orthorhombic PbSbO$_{2}$I [Cmcm]; HSE06+D3; formation energy: -1.14 eV per atom